DFT results

## low-density a-InGaZnO4 (ρ = 4.75 g/cm³), O atom (neighbours In at 2.07 Å (which has 5 O), In at 2.09 Å (4 O), In at 2.17 Å (5 O); 2.3 Å from the defect) at an O vacancy (charge +1; the missing O was bonded to 3 In; nearest metals In at 1.8 Å, In at 2.0 Å, In at 2.2 Å, Zn at 3.2 Å and Zn at 3.4 Å)
LAK on r2SCAN geometries results
remark: not checked against measurements; a learned potential made the glass; this form is never the stable one in HSE06
¹⁷O a_iso: -46.6 MHz
¹⁷O hyperfine tensor eigenvalue closest to zero: -32.3 MHz
¹⁷O hyperfine principal value (intermediate in magnitude): -32.7 MHz
¹⁷O hyperfine coupling A_zz (largest-magnitude principal value): -74.9 MHz